Computed values

compound  symmetry  system  functional  result
Pd20Te7  #148  Te-site I (ITe) (12-fold site), 1-in-14 replacement  r2SCAN meta-GGA  ΔE_sub 1.4 eV
ordered CuGa0.5Al0.5SSe  #5  Cu-site Pd (PdCu) (site 2 of 2), 1-in-10 replacement  HSE06 hybrid DFT  computed HOMO-LUMO gap 1.294 eV; net spin magnetisation per cell 1 μ_B; highest spin magnetic moment among all atomic sites 0.551 μ_B